First-principles data

At the LDA level, the (100) surface of LaMnAs in P4/nmm (10.0 Å film) (remark: doubtful: it includes the strain energy of another functional's geometry) shows a surface energy γ of 1.23 J/m2.
At the WC level, a (11$\bar{2}$0)-oriented surface of ScAuGe in P6$_{3}$mc, no. 186 (4.4 Å thick film) (remark: doubtful: it includes the strain energy of another functional's geometry) shows a surface energy γ of 1.46 J/m2.
According to PET-OMat-S (machine-learned potential), a (11$\bar{2}$0)-oriented surface of ZrSiC$_{2}$ in R3m, no. 160 (4.9 Å thick film) has a surface energy γ of 1.38 J/m2.
According to r2SCAN, the (11-20) surface of Cd4S3Te in R-3m (5.8 Å film) has a surface energy γ of 0.71 J/m2.
At the PBE level, the (001) surface of Hg2P3Cl in C2/c (7.5 Å film) (remark: doubtful: it includes the strain energy of another functional's geometry) shows a surface energy γ of 0.66 J/m2.
At the LDA level, the (10-10) surface of wurtzite CdSe in P63mc (15.2 Å film) (remark: doubtful: it includes the strain energy of another functional's geometry) shows a surface energy γ of 0.45 J/m2.
At the SevenNet-l3i5 (machine-learned potential) level, a (110)-oriented surface of zinc-blende AlSb (17.6 Å thick film) shows a surface energy γ of 0.47 J/m2.
At the PBE level, the (001) surface of bcc Fe in Im-3m (5.7 Å film) shows a surface energy γ of 2.55 J/m2. When Fe (Im-3m) is measured, the mean surface energy is 1.95 J/m².
At the PBEsol level, a (010)-oriented surface of BaPSe$_{3}$ in P2$_{1}$/c, no. 14 (16.3 Å thick film) (remark: doubtful: it includes the strain energy of another functional's geometry) shows a surface energy γ of 0.46 J/m2.
According to PBE, a (110)-oriented surface of ordered Mg$_{0.5}$Cd$_{0.25}$Zn$_{0.25}$O in P4mm, no. 99 (4.4 Å thick film) has a surface energy γ of 0.62 J/m2.
At the optB88-vdW level, a (100)-oriented surface of CoNiSi$_{4}$ in C2/m, no. 12 (18.6 Å thick film) (remark: doubtful: it includes the strain energy of another functional's geometry) shows a surface energy γ of 1.40 J/m2.
At the rev-vdW-DF2 level, a (100)-oriented surface of orthorhombic PtGe (11.5 Å thick film) (remark: doubtful: it includes the strain energy of another functional's geometry) shows a surface energy γ of 1.47 J/m2.
At the PBEsol level, a (010)-oriented surface of ZnSnAsP in Cc, no. 9 (12.2 Å thick film) shows a surface energy γ of 0.71 J/m2.
According to PBEsol, a (111)-oriented surface of Na$_{2}$PtH$_{6}$ in Fm$\bar{3}$m, no. 225 (12.5 Å thick film) has a surface energy γ of 0.19 J/m2.
According to PBEsol, the (11-20) surface of TiS in P-6m2 (9.7 Å film) has a surface energy γ of 1.99 J/m2.
According to CHGNet 0.3.0 (machine-learned potential), a (001)-oriented surface of rock-salt CsCl (10.6 Å thick film) has a surface energy γ of 0.07 J/m2.